We ran DFT (r2SCAN) on ZrRhGe (Pnma) and found that its mass per unit volume is 8.84 g cm⁻³, its ΔE vs. competing phases is -91 meV/atom, its cohesion energy is 6.01 eV/atom and its electronic density of states at the Fermi level N(EF) is 0.62 per eV per atom.

When rhombohedral GeTe(11-20) with a chalcopyrite AgAlTe2(110) overlayer is calculated with r²SCAN+rVV10, the work of separation W_sep is 0.664 J/m^2, the minimum atom–atom distance between film and substrate is 2.65 Å and the interface dipole potential step ΔV is 0.0283 eV.

When fergusonite GdNbO4(010) with a rhombohedral Bi2Te2S(0001) overlayer is calculated with r²SCAN+rVV10, the work of separation W_sep is 0.324 J/m^2, the minimum atom–atom distance between film and substrate is 3.19 Å and the interface dipole potential step ΔV is -0.152 eV.

We ran r²SCAN+rVV10 with HSE06 band edges on a rock-salt NaI(110)/orthorhombic YAlO3(100) stack and found that its barrier height for holes going from NaI to YAlO3 is 1.54 eV and its barrier height for electrons going from YAlO3 to NaI is -1.35 eV.

When tetragonal ZrO2(001) with a tetragonal TaMoN(001) overlayer is calculated with r²SCAN+rVV10, the minimum atom–atom distance between film and substrate is 2.09 Å and the interface dipole potential step ΔV is -0.841 eV.

When tetragonal SrS2(100) with an orthorhombic CaNb2O4(010) overlayer is calculated with r²SCAN+rVV10, the work of separation W_sep is 1.13 J/m^2, the minimum atom–atom distance between film and substrate is 2.74 Å and the interface dipole potential step ΔV is -1.30 eV.

We ran r²SCAN with HSE06 band edges on TiGe2 on GaSb(001) (remark: this method failed a lab check: a barrier's change between two contacts on one III–V crystal; this method failed a lab check: a barrier's change between two nitrides or other such compounds on Si or Ge) and found that its n-type SBH is 0.356 eV and its p-type SBH is 0.181 eV.

We ran r²SCAN with HSE06 band edges on the ZrSi–CdSe(10-10) interface (remark: this method failed a lab check: a barrier's change between two contacts on one III–V crystal; this method failed a lab check: a barrier's change between two nitrides or other such compounds on Si or Ge) and found that its n-type SBH is -0.286 eV and its p-type SBH is 1.70 eV.

When In0.4375Ga0.5625As/In0.75Al0.25As0.375P0.625 on In0.375Al0.625As(001) is calculated with HSE06 with spin–orbit coupling, the barrier height for electrons going from In0.4375Ga0.5625As to In0.75Al0.25As0.375P0.625 is 0.420 eV, the barrier height for holes going from In0.4375Ga0.5625As to In0.75Al0.25As0.375P0.625 is 0.361 eV, the calculated band gap Eg of In0.4375Ga0.5625As is 0.719 eV and the calculated band gap Eg of In0.75Al0.25As0.375P0.625 is 1.50 eV.

We ran r²SCAN+rVV10 with HSE06 band edges on a tetragonal Zn3P2(101)/hexagonal SrIn2P2(0001) stack and found that its barrier height for holes going from Zn3P2 to SrIn2P2 is -0.258 eV and its barrier height for electrons going from SrIn2P2 to Zn3P2 is -0.0893 eV.

We ran r²SCAN+rVV10 on BL GeAs (remark: this method failed a lab check: normal stiffness) and found that its normal stiffness is 33.9 GPa/nm.

We ran r²SCAN+rVV10 on R-3m RbErS2(0001) on Fm-3m ZrO2(111) and found that its work of separation W_sep is 0.190 J/m^2, its minimum atom–atom distance between film and substrate is 3.02 Å and its interface dipole potential step ΔV is -1.11 eV.

When a rhombohedral B6As(10-11)/c-BN(110) stack is calculated with r²SCAN+rVV10 with HSE06 band edges, the barrier height for holes going from B6As to BN is 0.554 eV and the barrier height for electrons going from BN to B6As is -1.85 eV.

We ran r²SCAN+rVV10 with HSE06 band edges on the cubic CoSi2(110)/orthorhombic NaAlF4(010) interface (remark: this method failed a lab check: a barrier's change between two metals on one substrate) and found that its n-type SBH is 3.56 eV and its p-type SBH is 5.73 eV.

When Tc on amorphous Al2O3 is calculated with r²SCAN with HSE06 band edges (remark: a learned potential made the glass; doubtful), the p-type SBH is 4.20 eV.

We ran r²SCAN+rVV10 on monoclinic Ti8Se3(20-1) with a tetragonal Sn(100) overlayer and found that its work of separation W_sep is 3.00 J/m^2, its minimum atom–atom distance between film and substrate is 2.81 Å and its work function of Sn minus that of Ti8Se3 is 0.424 eV.

When Li2CaZn4 (I4/mmm) (partner: MgO(001), face: (0 0 1)) is calculated with DFT (r2SCAN), the work of adhesion to the (001) face of MgO calculated with the r²SCAN meta-GGA is 0.44 J/m^2.

When Co7NiSi16 (Fm-3m) is calculated with DFT (r2SCAN), the modulus of rigidity is 81 GPa and the Young's modulus is 214 GPa.

When Im-3m Ta(100) on R-3c Fe2O3(01-12) is calculated with r²SCAN+rVV10 (remark: this method failed a lab check: work of separation), the work of separation W_sep is 3.69 J/m^2.

We ran r²SCAN+rVV10 on orthorhombic GeAsSe(001) with a bcc Nb(100) overlayer (remark: this method failed a lab check: work of separation) and found that its work of separation W_sep is 3.15 J/m^2.

When trigonal Cs2PtC2(10-10) with an orthorhombic Gd3NbO7(111) overlayer is calculated with r²SCAN+rVV10, the work of separation W_sep is 0.829 J/m^2, the minimum atom–atom distance between film and substrate is 2.65 Å and the interface dipole potential step ΔV is 1.58 eV.

We ran r²SCAN+rVV10 on P4132 Nb3Al2C(100) on R-3c AlF3(01-12) and found that its minimum atom–atom distance between film and substrate is 2.04 Å and its interface dipole potential step ΔV is -2.30 eV.

We ran HSE06 with spin–orbit coupling on the interface of InxGa1−xAs (x = 0.875) with In0.8125Al0.1875As0.875Sb0.125 on In0.875Al0.125As(001) and found that its barrier height for electrons going from In0.875Ga0.125As to In0.8125Al0.1875As0.875Sb0.125 is 0.233 eV, its barrier height for holes going from In0.875Ga0.125As to In0.8125Al0.1875As0.875Sb0.125 is -0.0531 eV, its calculated band gap Eg of In0.875Ga0.125As is 0.338 eV and its calculated band gap Eg of In0.8125Al0.1875As0.875Sb0.125 is 0.518 eV.

When rhombohedral KLaO2(10-14) with a fcc Au(111) overlayer, lattice match 3 is calculated with r²SCAN+rVV10, the minimum atom–atom distance between film and substrate is 2.21 Å and the interface dipole potential step ΔV is 1.97 eV.

When Nb0.8Sc0.2O2.3 on GaN is calculated with DFT (r2SCAN) (remark: a learned potential made the glass), the insulator density is 3.40 g cm⁻³ and the optical permittivity of the dielectric is 3.50.

We ran r²SCAN+rVV10 on orthorhombic Sr2Nb2O7(010) with an orthorhombic SrGd2O4(001) overlayer and found that its work of separation W_sep is 0.806 J/m^2, its minimum atom–atom distance between film and substrate is 2.34 Å and its interface dipole potential step ΔV is 0.335 eV.

When simple cubic BaBiO3 is calculated with DFT (r2SCAN), the in-plane strain for the best match to the SrTiO3(001) substrate without symmetry breaking is 10.7 %, the minimum matching area on SrTiO3(001) within 2% lattice mismatch is 76 Å², the in-plane strain for the best simple symmetry-conserving match to (001)-oriented SrTiO3 is 10.66 % and the misfit strain for the best simple lattice match to SrTiO3(001) is 10.7 %.

We ran r²SCAN+rVV10 on ferroelectric orthorhombic ZrO2(110) with a fcc Au(110) overlayer, lattice match 3 and found that its minimum atom–atom distance between film and substrate is 2.19 Å and its interface dipole potential step ΔV is 1.23 eV.

When Sr2CaO3 (P-3m1) is calculated with DFT (r2SCAN), the average volume per atom is 16.0 Å3/atom.

We ran r²SCAN+rVV10 on Zr(10-10)/single-layer WSSe (S side down) (remark: the sheet didn't stay whole) and found that its Wad (unrelaxed) is 1.99 J/m^2, its interlayer spacing at the contact is 2.07 Å, its contact work function is 3.91 eV and its vacuum-level shift ΔE_vac upon sheet adsorption is 0.197 eV.

We ran r²SCAN+rVV10 on I41/amd Sn(110) on Fm-3m HfC(100) and found that its work of separation W_sep is 1.48 J/m^2, its minimum atom–atom distance between film and substrate is 2.31 Å and its work function of Sn minus that of HfC is 0.291 eV.

When a Hf3In electrode on Al2O3 is calculated with DFT (r2SCAN) (remark: a learned potential made the glass; this method failed a lab check: effective work function on HfO₂), the effective gate work function φm,eff is 3.88 eV.